Formula, Case, Method, Remark, Result
a 3-atom Pd cluster on bare TaC(100), "lowest form found, unreacted with the surface", RPBE, the same calculation in r2SCAN+rVV10 missed its lab check; this method wrongly makes the bulk metal magnetic, energy per atom relative to the bulk metal 0.19 eV
a 4-atom Co cluster on α-cristobalite SiO2(101) with 2.4 OSiMe3 and 2.4 OH per nm², "lowest form found, unreacted with the surface", r2SCAN+rVV10, "this method missed its lab check; may include a change of the surface itself; an atom lies within the surface; rests on an intact structure that is metastable against reacting with the surface; the reference is hcp Co, though this method puts fcc lower", energy per atom relative to the bulk metal 2.56 eV
Ru_2/ML-MoTe2 (ML = monolayer), "lowest form found, unreacted with the surface", rev-vdW-DF2, the same calculation in r2SCAN+rVV10 missed its lab check; rests on an intact structure that is metastable against reacting with the surface; a cluster changed between flat and heaped in this method; the flat form isn't level, energy per atom relative to the bulk metal 3.86 eV; binding energy per atom against free atoms (positive if bound) 3.30 eV
"Ni2 supported on H-capped Si(111), with a single H atom per top-layer Si atom", "lowest form found, including any reaction with the surface", rev-vdW-DF2, "the same calculation in r2SCAN+rVV10 missed its lab check; an atom lies within the surface; the lowest form lies wholly beneath the top layer; it reacts with the surface, and a lower structure may well be missing", energy per atom relative to the bulk metal 0.80 eV